Task: estimate the HISS result for an O vacancy with Mg in place of Hf beside it near the interface of amorphous HfO2 on amorphous In2O3 (0.6 Å into the amorphous In2O3 from interface 1) (remark: one site in one model; a metastable level in HSE06; the glass itself may hold the carrier; involves a charge at which the stack's own anions bond to each other; the same calculation in HSE06 missed its lab check).
Answer: (+2/+1) charge transition level above the VBM of amorphous In2O3 2.34 eV